Calculations on the band of the C-H stretch of CH3 bonded to N (2 modes per cell) at the reacting site after the step O-HfCl3* + Me2NNH2 → O-HfCl2(NHNMe2)* + HCl (earlier: HfCl4 binds at O-H and loses Cl as HCl) on α-cristobalite SiO2(101) surface with 4.9 single silanol groups per nm² (1.6 nm² surface cell) with DFT (PBEsol) (remark: not checked against measurements; the product may have lower forms; rough, from few k-points) yield an in-plane infrared intensity Ix + Iy per cell of 9.7 km/mol.